ordered Zr₀.₅Ti₀.₅Bi₂ (#97) was studied in r²SCAN+rVV10, where its electrons per atom (filled shells, Zr 4d) equals 3.3, its band centre from the Fermi level (filled shells, Zr 4d) equals -2.13 eV, its electrons per atom (filled shells, Ti 3d) equals 2.9, its band centre from the Fermi level (filled shells, Ti 3d) equals -1.49 eV, its electrons per atom (filled shells, Bi 6s) equals 1.8 and its band centre from the Fermi level (filled shells, Bi 6s) equals -11.19 eV.